Task: estimate the r2SCAN ΔSCF on r2SCAN+rVV10 geometries result for a C atom (bonded to 3 H and Si; one of 3 alike) of intact adsorbed SiMe3(OH) on pristine p(2×2)-reconstructed Si(100) with buckled dimers (0.85 nm⁻² coverage) (remark: its lab check passed, but had no case like this; at best metastable, as a reacted form is lower).
Answer: carbon 1s ionisation energy referred to the adsorbate-free surface's vacuum level after calibration against a single measured line 289.78 eV

Task: estimate the DFT-HSE06 result for W-site Ir in free-standing 2H-WSe2 single layer (remark: such values missed their lab check).
Answer: (+1/+2) CTL above the VBM -0.32 eV, (+1/+2) CTL below the CBM 2.40 eV, absolute (+2/+1) transition level (vacuum level = 0) -5.80 eV, (0/+1) CTL above the VBM 0.77 eV, (0/+1) CTL below the CBM 1.30 eV and absolute (+1/0) transition level (vacuum level = 0) -4.70 eV

Q: What does r2SCAN+rVV10 give for wurtzite AlN co-doped with B (12.5% of cation sites) and Y (12.5% of cation sites) (0 GPa, Al36B6Y6N48 quasirandom supercell, single configuration)?
A: The volume per cation is 21.62 Å^3, the c/a axial ratio is 1.578 and the mean wurtzite u value is 0.3815.

Task: estimate the r2SCAN with semicore states result for an O atom (bonded to 2 Ga and 1 Zn at 1.81 to 1.92 Å) in amorphous InGaZnO4 (cooled at 3 K/ps) (defect-free, quenched sample 4) (remark: such values missed their lab check; a learned potential made the glass).
Answer: nuclear quadrupole coupling constant C_Q of ¹⁷O 5.80 MHz

Task: estimate the r2SCAN on r2SCAN+rVV10 geometries result for a Hf atom (in C6H18HfN3; bonded to 3 N, and to 3 Ir of the surface) of the adsorbed product of the step Hf(NMe2)4 → Hf(NMe2)3* + NMe2* on bare (111)-oriented iridium surface (0.98 nm⁻² coverage) (remark: the product may have lower forms).
Answer: ground-state QTAIM charge of Hf 2.13 e, Bader charge of Hf with the core hole (hole charge included) 1.94 e and Bader electrons gained by the adsorbate upon core-hole creation (overestimates the charge transfer) 1.02

Task: estimate the DFT-r2SCAN result for Ni migration by the vacancy mechanism in TaN (P-6m2) (on N's site, paired with a vacancy of N) (remark: not checked against measurements; activation energies built on it missed their lab check).
Answer: in-plane migration barrier, (001) plane 3.37 eV, upper bound on the barrier to 3D long-range migration, Em 5.90 eV and peak energy of the highest impurity–vacancy exchange step, measured from the most strongly bound impurity–vacancy pair 0.37 eV

Q: What does HSE06 on r2SCAN geometries give for an ordered alloy with Sc on 1 of 8 Al sites in AlN (P63mc) (wurtzite structure, neutral Al7ScN8 cell of symmetry P3m1, in tension along [0001], other stresses relaxed) (remark: on a coarse k-mesh that may miss the band edges)?
A: The HOMO–LUMO gap at the maximum r2SCAN stress (zero if the dopant introduces carriers) is 3.91 eV.

Q: What does a collision-limit estimate on ωB97M-V//PBE0-D3(BJ) give for the gas-phase reaction SnHEt3 → SnEt3 + H (remark: not checked against measurements)?
A: The log10 k∞ (s⁻¹), upper bound, 200 °C is -18.6, the log10 k∞ (s⁻¹), upper bound, 300 °C is -12.5 and the log10 k∞ (s⁻¹), upper bound, 400 °C is -8.2.

Q: What does HSE06 on r2SCAN+rVV10 geometries give for polar orthorhombic (Pca21) ZrO2 with Mg on 3.12% of the cation sites and compensating vacancies on 1.56% of the O sites ((001) film at +1% biaxial strain, one quasi-random Zr31MgO63 cell) (remark: not checked against measurements)?
A: The calculated Eg (counting any defect levels) is 5.13 eV.

Q: What does transition-state theory on HSE06-D3(BJ)//r2SCAN+rVV10 give for the ligand transfer F* + Hhfac → hfac* + HF, which hands hfac to a top Si atom (originally bonded to 3 O and 1 F) on am-SiO2 with 4.1 F per nm² of surface (A = 1.45 nm² per surface cell) (remark: r2SCAN+rVV10 missed its lab check on barriers; a lower path may exist; one patch of a glass that a learned potential made)?
A: The log10(rate/s⁻¹) per free site, from the gas at 1 Torr and 150 °C is -12.6, the log10(rate/s⁻¹) per free site, from the gas at 1 Torr and 250 °C is -10.4, the log10(rate/s⁻¹) per free site, from the gas at 1 Torr and 350 °C is -8.8, the log10 of the unimolecular rate constant in s⁻¹ at 150 °C, adsorbed state to transition state is -6.2, the log10 of the unimolecular rate constant in s⁻¹ at 250 °C, adsorbed state to transition state is -2.8 and the log10 of the unimolecular rate constant in s⁻¹ at 350 °C, adsorbed state to transition state is -0.4.

Q: What does HSE06 on r2SCAN+rVV10 geometries give for polar orthorhombic (Pca21) HfO2 with La on 12.5% of the cation sites and W on 6.25% of the cation sites (stress-free, one quasi-random Hf26La4W2O64 cell, uniform polarization reversal through the tetragonal structure) (remark: not checked against measurements; the tetragonal structure is distorted; the reversed state isn't stable)?
A: The barrier to reach the tetragonal phase is 13.8 meV per formula unit.

Task: estimate the transition-state theory on r2SCAN+rVV10 (no better than guessing on published processes) result for the initial uptake of HfCl4 after the inhibitor butylphosphonic acid (100 Pa; a full layer wherever it stays) on Ru(0001) (clean) vs. a-HfO2 (6.7 OH nm⁻²) (precursor gas at 10 Pa) (remark: this method missed its lab check on sticking probabilities; first steps on ideal surfaces, not a film's selectivity; one patch of a glass that a learned potential made; this approach missed its lab check on selectivity; uptake on HfO2 may be too high; uptake on Ru(0001) is rough).
Answer: orders of magnitude by which uptake on Ru(0001) is faster than on HfO2 at 150 °C -22.2 and orders of magnitude by which uptake on Ru(0001) is faster than on HfO2 at 250 °C -18.3

Task: estimate the scalar-relativistic LDA result for an isolated pair of neutral Ir and Bi atoms (lowest electronic state found, head-on collision, by centre-of-mass energy) (remark: not checked against measurements).
Answer: closest-approach distance at 300 eV 1.053 Å, closest-approach distance at 1000 eV 0.800 Å and closest-approach distance at 3000 eV 0.601 Å

Q: What does B2GP-PLYP-D3(BJ)//ωB97X-D3(BJ) give for the gas-phase dissociation V(NMe2) → V + NMe2 (remark: not checked against measurements; a ground state's spin is unsure)?
A: The BDE at 0 K is 2.81 eV.

Task: estimate the LAK result for NbRh3 (P63/mmc) (remark: not checked against measurements).
Answer: AFS (sum of spin-up and spin-down) 33.3 Å⁻², average Fermi velocity 5.51 ×10⁵ m/s and electronic density of states at the Fermi energy, N(EF) 0.590 states/(eV atom)

Q: What does ωB97M-V//ωB97X-D3(BJ) give for the reaction CFClBr2⁺(g, rearranged) → CFBr2⁺(g) + Cl(g) (remark: not checked against measurements)?
A: The D(0 K) is 0.81 eV.